## aminated m-HfO2(001) with 3.8 bridging NH2/nm² and 3.8 bridging OH/nm², reaction [C6H6N]* + MoO2Cl2 → Cl* + [C6H6N]MoO2Cl at a full inhibitor layer of aniline (bound by aniline + NH2* → C6H6N* + NH3; 3.8 per nm²), less one molecule per cell,, 1.06 nm² cell
HSE06-D3(BJ)//r2SCAN+rVV10 results
remark: not checked against measurements; the slab has a lower form
overall reaction energy, separated reactants to separated products: 0.58 eV